First-principles data

RaGdMn₂O₅ in P4/mmm was studied in r2SCAN+U, where its volume equals 13.5 Å³/atom.
Within DFT-r2SCAN, YPd₂Al₉ in I4₁/amd is found to have a volume of 16.8 Å³/atom.
Within r2SCAN+rVV10, CsLiUSe₃ in Cmcm is found to have a volume of 29.9 Å³/atom.
Within r2SCAN+rVV10, Ba₈IrF₂ in C2/m is found to have a volume of 48.3 Å³/atom.
SrLaTe₂ in R3̄m was studied in r2SCAN+rVV10, where its volume equals 35.0 Å³/atom.
BaGa₂UI₈ in P2/m was studied in r2SCAN+U, where its volume equals 47.1 Å³/atom.
Cs4RbAg3F12 in I4/mmm was studied in DFT-r2SCAN, where its volume equals 19.1 Å³/atom.
Within DFT-r2SCAN, IrPd₃Ge₄ in Pm is found to have a volume of 15.9 Å³/atom.